First-principles data

Formula; Symmetry; System; Functional; Remark; Result
BaMnAu2; P4/mmm; (110) surface plane, 7.3 Å film; GGA-PBEsol; -; "nearest-neighbor distance averaged over all atoms 2.839 Å; film thickness measured between the outermost atomic centers 6.009 Å; min. internuclear distance 2.651 Å"
orthorhombic PtSi; Pnma; (001) surface, 5.9 Å film; GGA-PBEsol; -; "nearest-neighbor distance averaged over all atoms 2.405 Å; film thickness measured between the outermost atomic centers 4.838 Å; min. internuclear distance 2.382 Å"
VTaNbC3; Imm2; (010) surface, 4.4 Å film; GGA-PBEsol; -; "nearest-neighbor distance averaged over all atoms 2.086 Å; film thickness measured between the outermost atomic centers 2.370 Å; min. internuclear distance 2.045 Å"
WMoN2; Imm2; (100) surface plane, 5.7 Å film; GGA-PBE; -; "nearest-neighbor distance averaged over all atoms 2.093 Å; film thickness measured between the outermost atomic centers 4.150 Å; min. internuclear distance 2.057 Å"
BiF3; Pnma; (010) surface plane, 10.8 Å film; GGA-PBEsol; -; "nearest-neighbor distance averaged over all atoms 2.277 Å; film thickness measured between the outermost atomic centers 9.835 Å; min. internuclear distance 2.237 Å"
InAlNSb; P3m1; (11-20) surface plane, 5.8 Å film; GGA-PBEsol; -; "nearest-neighbor distance averaged over all atoms 2.100 Å; film thickness measured between the outermost atomic centers 4.957 Å; min. internuclear distance 1.797 Å"
Pd; Fm-3m; (001) surface, 5.9 Å film; GGA-PBE; -; "nearest-neighbor distance averaged over all atoms 2.763 Å; film thickness measured between the outermost atomic centers 3.873 Å; min. internuclear distance 2.763 Å"
CaFe2PAs; I4mm; (100) surface plane, 5.8 Å film; GGA-PBE; doubtful; "nearest-neighbor distance averaged over all atoms 2.356 Å; film thickness measured between the outermost atomic centers 4.167 Å; min. internuclear distance 2.109 Å"
In2SeS; Cm; 2D slab, 1 layer; PBE+D3(BJ); -; "nearest-neighbor distance averaged over all atoms 2.578 Å; separation of the outermost nuclei along the surface normal 5.471 Å; unit cell dimension a 3.952 Å; length of lattice vector b 20.49 Å"
LiFeP; P4/nmm; (100) surface, 3.6 Å film; GGA-PBEsol; doubtful; "nearest-neighbor distance averaged over all atoms 2.275 Å; film thickness measured between the outermost atomic centers 1.953 Å; min. internuclear distance 2.136 Å"
theta-Al2O3; C2/m; (100) surface plane, 11.6 Å film; r²SCAN; -; "nearest-neighbor distance averaged over all atoms 1.783 Å; film thickness measured between the outermost atomic centers 9.603 Å; min. internuclear distance 1.747 Å"
Zn5S3Se2; R3m; (11-20) surface plane, 5.8 Å film; GGA-PBEsol; -; "nearest-neighbor distance averaged over all atoms 2.303 Å; film thickness measured between the outermost atomic centers 4.384 Å; min. internuclear distance 2.239 Å"